Simulation summary

## monoclinic ZrO2 (space group P21/c), C on O's site next to Sc on Zr's site, charge 0, spin 1/2, on the O site with 3 Zr at a mean 2.09 Å, about C1 symmetry, nucleus: O with 1 C at 1.41 Å, 1 Sc at 2.12 Å and 2 Zr at 2.14 to 2.76 Å, 1.41 Å from the atom with the most spin
r²SCAN on HSE06 geometries results
remark: this charge is never the stable one; in a test radical the isotropic part was over 25% off the all-electron value
¹⁷O Fermi contact term: -18.9 MHz
anisotropic ¹⁷O hyperfine coupling constant b (A∥ = a + 2b): -14.1 MHz

## V_O near the a-SiO2/β-Ga2O3(-201) interface, 5.1 Å into the amorphous SiO2 from interface 1, total charge +1, reaction: Si-H-Si → Si-Si + H on a nearby anion
r2SCAN results
remark: one path at one site in one model; the products have a lower arrangement; only H's modes are counted; not checked against measurements
ΔE_ZPE‡ (forward, H): -0.081 eV
ZPE correction to the forward barrier (D): -0.058 eV
zero-point shift of the backward barrier, protium: -0.168 eV
zero-point correction to the reverse barrier with deuterium: -0.119 eV
ΔZPE of reaction for H: 0.087 eV
ΔE_ZPE (reaction, D): 0.061 eV

## polar Pca2₁ phase of HfO2 with 6.25 cat.% Sc and compensating vacancies on 1.56% of O sites, (111) film at +2% biaxial strain, one quasi-random Hf30Sc2O63 cell, uniform polarization reversal through the tetragonal structure
r²SCAN+rVV10 results
remark: this method missed its lab check; real films switch at far lower fields
forward-switching intrinsic E_c, from the steepest gradient of the energy–polarization path: 11.3 MV/cm
intrinsic coercive field for backward switching, from the steepest slope of the energy path: 12.3 MV/cm

## CH3CH2I on the (110) surface of molybdenum precovered with 10.7 fluorine atoms per nm², 1.12 nm² cell
rev-vdW-DF2 results
remark: the layer has a lower arrangement that the search missed
Bader charge on the adsorbate (net): 0.17 e
work function change upon adsorption, ΔΦ: -1.10 eV
top harmonic vibrational frequency of the adsorbed species: 3093 cm⁻¹

## Cl/Al(111) at a coverage of 4.8 atoms/nm², recoil ejection of AlCl from the surface, kick along the outward normal to the group fragment of 1 Al and 1 Cl as a whole with ligands that it shared with its neighbours, which has 9 Al-Al and 1 Cl-Al bonds to the surface and whose Al lies 5.60 Å below the highest atom, 0.83 nm² cell at 0 K
r²SCAN molecular dynamics results
remark: not checked against measurements; it's so stretched that it may come apart
est. post-escape outward K.E. of Al2Cl4 (recoil energy 5.309 eV): 0.44 eV

## gaseous Co(allyl)(CO)2, name: (allyl)dicarbonylcobalt
CCSD(T)//ωB97X-D3(BJ) results
remark: not checked against measurements; a large triples correction; spin-contaminated
adiabatic ionization energy: 7.24 eV

## O interstitial defect near the Al2O3–Al0.25Ga0.75N(0001) interface, 3.8 Å into the amorphous Al2O3 from interface 1, the Ga face, (0001), of Al0.25Ga0.75N against Al2O3, bonded to 2 Al + 1 O at charge 0, bonded to 3 Al at charge -2
HSE06 results
remark: one site in one model; shallow levels aren't counted
equilibrium charge state with E_F = E_VBM of Al0.25Ga0.75N: 0.00 e
charge state with the lowest formation energy for E_F at the CBM of Al0.25Ga0.75N: -2 e

## Si(100)-(2×1)-H phase with all dimers doubly occupied as H–Si–Si–H, band of the antisymmetric C-H stretch of CH2 bonded to C and N (one mode per cell) at the reacting site after the step Si-H* + Hf(NEtMe)4 → Si-Hf(NEtMe)3* + HNEtMe, 1.2 nm² cell
r²SCAN+rVV10 results
remark: not checked against measurements; the product may have lower forms
out-of-plane IR intensity per cell: 3.5 km/mol

## As dangling bond backed by one each of As, Ga and In, with an S atom added, near the interface of Al2O3 on As-terminated In0.5Ga0.5As(001), 0.9 Å into the In0.5Ga0.5As from interface 1, the upper As-terminated (001) face of In0.5Ga0.5As against Al2O3
HSE06 results
remark: one site in one model; the passivant also bonds to other atoms; this method missed its lab check
a_iso (75As, atom with the most spin, q = 0): -54.7 MHz

## the aqueous oxidation of the Si-Ge bond of Si(GeH3)(SiH3)(OH)-GeH3 (a cluster model of SiGe) by peracetic acid, 3 further explicit waters, etchant at 1 mol/L, an alternative to the lowest path found, one-step oxidation
ωB97M-V/C-PCM//B3LYP-D4 results
remark: this method missed its lab check; a structure keeps a stray imaginary mode; ωB97M-V's barriers for Ge and SiGe are far above those from measured etch rates
activation free energy at 25 °C (largest rise from the reactants or any earlier minimum): 110.4 kJ/mol

## amorphous HfO2 with 6.7 OH per nm², C atom (bonded to 3 H and N; one of 8 alike) of intact adsorbed Hf(NMe2)4, coverage 0.84 per nm²
PBEsol ΔSCF on r²SCAN+rVV10 geometries results
remark: not checked against measurements; one small patch, and a learned potential made the glass; at best metastable, as a reacted form is lower; a bond of the surface opens
core-level C 1s binding-energy shift relative to C bonded to 3 H and N in gaseous Hf(NMe2)4, a mean over 8 such atoms: -0.64 eV

## regular Si-N bond near the nitrided SiO2/4H-SiC interface on the polar faces, 0.3 Å into the amorphous SiO2 from interface 1, the Si face, (0001), of 4H-SiC against nitrided SiO2, total charge 0, reaction: among the atoms of Si-N + HCl, a step that breaks Si-C and Cl-H and forms Si-Cl, Si-C and N-H
RPBE results
remark: one path at one site in one model; a more direct path may be much lower; more than one step, with one saddle converged; not checked against measurements
TS energy referenced to the separated reactants, neutral site and gas-phase HCl: 3.30 eV